Calculations on a surface Cu atom (bonded to 2 O, and to Cl of the adsorbate; 0.5 Å below the adsorbate-free surface's top heavy atom) beside reacted Si2Cl6 (split into Cl4Si2 (on Cu and O) and 2 × Cl (on Cu)) on Cu2O(111) (clean surface) (coverage 0.81 × 10¹⁴ cm⁻²) with r2SCAN ΔSCF on r2SCAN+rVV10 geometries (remark: its lab check passed, but had no case like this; another termination may be more stable; the surface is metastable, as it has a lower form; other products may be lower; less sure, as electrons probably drifted into a level that the hole pulls down; less sure for a transition metal in a compound) yield a ΔBE(Cu 2p3/2) vs. the substrate peak of -0.49 eV and a core-hole screening contribution to the Cu 2p3/2 BE shift relative to the substrate signal of 0.08 eV.